First-principles data

bare Ir(111), surface Ir atom (bonded to 9 Ir, and to Cl of the adsorbate; level with the adsorbate-free surface's top heavy atom; one of 2 alike) beside intact adsorbed BCl3, coverage 0.98 per nm²
functional: r2SCAN ΔSCF on r2SCAN+rVV10 geometries
remark: its lab check passed, but had no case like this; at best metastable, as a reacted form is lower
Ir 4f7/2 BE (vs. EF, one-point calibration to experiment): 60.59 eV
Ir 4f7/2 chemical shift referenced to the substrate's own Ir 4f7/2 line: -0.22 eV
Ir 4f7/2 initial-state shift vs. the substrate line: -0.27 eV
Ir 4f7/2 core-level shift from the substrate line (final-state part only): 0.05 eV